Calculated properties

Q: What does r²SCAN+rVV10 give for Rb₃InOS₂ [C2/m]?
A: The max. phonon frequency is 498 cm-1 and the highest longitudinal-optic mode frequency at the Brillouin zone centre is 498 cm-1.

Q: What does DFT-r2SCAN give for rocksalt argentous fluoride (remark: has imaginary modes; may be too low, without LO-TO splitting)?
A: The max. phonon frequency is 282 cm-1.

Q: What does r²SCAN+rVV10 give for wurtzite InAs [P63mc] (remark: may be too low, without LO-TO splitting)?
A: The max. phonon frequency is 230 cm-1.

Task: estimate the DFT-r2SCAN result for Y₃CuGeS₇ [P6₃].
Answer: max. phonon frequency 436 cm-1, highest longitudinal-optic mode frequency at the Brillouin zone centre 436 cm-1, phonon band center 210 cm-1, θD (from mean phonon frequency) 402 K, largest gap in the vibrational density of states (VDOS) 34 cm-1 and vibrational zero-point energy 39.0 meV atom⁻¹

Q: What does DFT-r2SCAN give for Ba₂GeSi₃O₁₀ [P2₁]?
A: The max. phonon frequency is 1144 cm-1, the highest longitudinal-optic mode frequency at the Brillouin zone centre is 1144 cm-1, the phonon band center is 447 cm-1, the θD (from mean phonon frequency) is 857 K, the largest gap in the vibrational density of states (VDOS) is 63 cm-1 and the vibrational zero-point energy is 83.1 meV atom⁻¹.

Task: estimate the DFT-r2SCAN result for BaZrTeO6 [P-31c].
Answer: max. phonon frequency 706 cm-1, highest longitudinal-optic mode frequency at the Brillouin zone centre 706 cm-1, phonon band center 355 cm-1, θD (from mean phonon frequency) 681 K, largest gap in the vibrational density of states (VDOS) 69 cm-1 and vibrational zero-point energy 66.0 meV atom⁻¹

Q: What does r²SCAN+rVV10 give for Ag₂SiTe₃ [Cc]?
A: The max. phonon frequency is 390 cm-1, the highest longitudinal-optic mode frequency at the Brillouin zone centre is 382 cm-1, the phonon band center is 130 cm-1, the θD (from mean phonon frequency) is 250 K, the largest gap in the vibrational density of states (VDOS) is 105 cm-1 and the vibrational zero-point energy is 24.2 meV atom⁻¹.

Task: estimate the r²SCAN+rVV10 result for K₃GeSe₃ [C2/m].
Answer: max. phonon frequency 299 cm-1, phonon band center 125 cm-1, θD (from mean phonon frequency) 239 K, largest gap in the vibrational density of states (VDOS) 38 cm-1, vibrational zero-point energy 23.2 meV atom⁻¹ and cV(298 K) 0.394 J g⁻¹ K⁻¹